First-principles data

Compound	Symmetry	Functional	Calculated lowest direct band-gap energy E_dir [eV]
Ba₂PbTiO₆	Pmm2	DFT (PBEsol)	0.893